DFT results

gas-phase protolysis Rh(C2H4)2(acac) + PH3 → Rh(C2H4)2(PH2) + Hacac, Hacac: acetylacetone (enol), acac: acetylacetonate
functional: ωB97X-D3(BJ)
Rh-P bond length in the first product (bond formed by the reaction): 2.18 Å
MBO of the newly formed Rh–P bond in product 1: 1.26
Rh Hirshfeld charge (first product): 0.29 e
r_H–O (new bond in product 2): 1.01 Å
Mayer bond order of the new H-O bond in the second product: 0.86